DFT results

cubic CTi3Tl (Pm-3m, #221) was studied in r2SCAN, where its bulk elastic modulus equals 155 GPa.

Within r2SCAN, monoclinic AuBa2In3 (Cm, #8) is found to have a formation enthalpy of -0.7 eV per atom.

Within r2SCAN, hexagonal Mg8N6Zn (P63/mcm, #193) is found to have a bulk elastic modulus of 121 GPa.

Li3SeF (Pm-3m) was studied in HSE06, where its computed bandgap equals 5.0 eV.

orthorhombic CGa3N3Si (Pmn21, #31) was studied in r2SCAN, where its D_calc equals 5.47 g/cm3, its energy above the convex hull of competing phases equals 70 meV atom⁻¹ and its cohesive energy equals 4.97 eV per atom.

Within r2SCAN, the (10-2) monoclinic O3Pb2 surface (P21/c, #14) is found to have a specific surface energy of 0.5 J/m^2.

rhombohedral Pd6Te (R-3m, #166) was studied in r2SCAN, where its average volume per atom equals 16 A^3/atom.

Within r2SCAN+rVV10, the (21-30) hexagonal Fe3Hf2Si surface (P63/mmc, #194) is found to have a specific surface energy of 3.0 J/m^2.

Within r2SCAN, the (10-1) monoclinic GaHo2Si surface (P21/m, #11) is found to have a workfunction of 2.6 eV.

Within derived from r2SCAN and from AFQMC on cohesion (with the RPA's size correction), trigonal Ge2Na2O7Pb2 (P-3, #147) is found to have an E_coh/V (AFQMC) of 0.2973 eV/Å³.

Within PBEsol+DMFT at 600 K with a fixed double counting, paramagnetic, tetragonal MnSbTi (P4/nmm, #129) is found to have a PM-state E_gap (DMFT) of 0.0 eV, a largest DMFT instantaneous local moment m_inst along the spin quantisation axis of 3.06 μ_B and a largest long-lived local moment along one axis in paramagnetic DMFT of 2.58 μ_B.

Zn3Te2Se (Cc) was studied in r2SCAN+rVV10, where its rigidity modulus equals 27 GPa and its elastic modulus equals 69 GPa.

Within r2SCAN, tetragonal B6CoCr9 (I4/m, #87) is found to have an average volume per atom of 9 A^3/atom.

Within PBEsol, Mg2Ti5C3 (R-3m) is found to have a rigidity modulus of 43 GPa and an elastic modulus of 115 GPa.

orthorhombic B4Mn2V (Immm, #71) was studied in r2SCAN, where its rigidity modulus equals 221 GPa and its elastic modulus equals 516 GPa.

Within PBEsol+DMFT at 600 K with a fixed double counting, Dy3FeSi2 (Pnma) (remark: 4f levels left out) is found to have a share of the density of states projected onto magnetic ions at the poorer gap edge in dynamical mean-field theory (0 if there is no gap or a wide band sets it) of 0.00 %.